Within r²SCAN, W_C in C (carbon) in Fd-3m (total magnetization (μB): 0 for q = -2, 1 for q = -3) (remark: an unsure charge correction; one charge would lose its carrier to a band; such energies were too low in their lab check) is found to have a vertical photoionization energy for electron emission from charge state -3 of 0.07 eV and an E_em^vert (h⁺ capture, initial q = -3) of 4.29 eV.
Within HISS, the Be_Ga-v_As associate in GaAs (gallium(III) arsenide) (overall spin moment 0 μB when the defect charge is 0, 1 μB when it is -1, metastable arrangement when it is 0) (remark: one charge is never the lowest (negative U); such values missed their lab check) is found to have a vertical photoionization energy for electron emission from charge state -1 of 0.80 eV and an E_em^vert (h⁺ capture, initial q = -1) of 0.91 eV.
The Li_Ga-v_O associate in beta-gallia in C2/m (Ga site: 4-fold O coordination, mean distance 1.84 Å, O site: 3-fold Ga coordination, mean distance 1.91 Å, net moment 1 μB (q = +1) and 0 μB (q = 0)) was studied in HSE (remark: the host also self-traps holes; such energies were too low in their lab check), where its vertical photoionisation energy for hole release from charge state +1 equals 2.35 eV.
Cu_Sn in rutile stannic oxide (total magnetization (μB): 2 for q = -1, 1 for q = -2) was studied in HSE (remark: such energies were too low in their lab check), where its vertical photoionization energy for electron emission from charge state -2 equals 1.29 eV and its E_em^vert (h⁺ capture, initial q = -2) equals 1.57 eV.